Li4SeO5 (C2/c), Nb_Se defect, 1/4 substitution
functional: DD-RSH-CAM
remark: doubtful: the run may have ended in a false, metastable or unconverged electronic or spin state
theoretical max. energy gap near E_F: 4.986 eV
theoretical ε(lowest unoccupied) − ε(highest occupied): 0.000 eV
highest spin magnetic moment among all atomic sites: 0.368 μ_B